Calculated properties

1. MgIn2Se4 in No. 121: MACE-MPA-0+D3(BJ) (machine-learned potential) formation energy per atom -0.75 eV/atom